Within HSE06, Tl₄GeTe₃ [No. 9] is found to have a calculated band gap of 0.65 eV.